Computed values

crystal  case  functional  remark  result
single N-for-O substitution in an amorphous oxide with cation composition In:Ga:Zn = 3:1:1  O site originally coordinated by two Zn (2.00, 2.06 Å) and two In (2.12, 2.21 Å), Fermi level at the CBM, relative to ½N2 and ½O2  DFT-r2SCAN  a learned potential made the glass; not checked against measurements, and a related check on crystals missed; one site in one model  E_f (q = +1) 5.16 eV; E_f (q = -1) 4.38 eV
the sublimation 1/2 Ga2(NEt2)2(tBu)2H2(s) → GaC8H20N(g)  molecular crystal, space group P21/c, 2 formula units per primitive cell  rev-vdW-DF2  this method missed its lab check on differences between like compounds; this functional's sublimation energies depend on the pseudopotentials  sublimation energy at 0 K without ZPE 148.1 kJ/mol; heat of sublimation at 298 K (approximated as static energy − 2RT) 143.2 kJ/mol
silicon-rich amorphous SiN:H containing 13 at.% hydrogen (modeled as Si52N56H16)  reaction Si-N + HF → Si-F + H-N of one molecule with one Si-N bond, in the product state for one representative 1.75 Å Si–N bond, attacked Si initially coordinated by 4 N, leaving N by 3 Si at 118° and 127° to that bond  r²SCAN+rVV10  the glass is a bond-switching model; the attacked bond doesn't fully break  Si–N distance for the scissile bond (attacked to departing atom) 1.87 angstrom; distance of the molecule's fluorine atom from the attacked silicon atom 1.70 angstrom; distance between the attacking molecule's fluorine and the transferring hydrogen 3.21 angstrom; separation between the departing nitrogen and the hydrogen being transferred 1.04 angstrom
AlN  substitutional Cl on the N site (Cl(N)), charge +1, spin 1/2, about Cs symmetry, nucleus: Al with 4 N at 1.85 to 1.92 Å, 4.84 Å from the atom with the most spin  DFT-HSE06  -  ²⁷Al quadrupolar coupling constant 3.33 MHz; asymmetry of the EFG tensor 0.55; Voronoi spin population of the atom 0.010 electrons; spin-up minus spin-down s occupation in the atom's PAW sphere 0.002 electrons; net p-electron spin within the atom's projector augmented-wave sphere 0.002 electrons; atomic d spin population ρd (PAW sphere) 0.001 electrons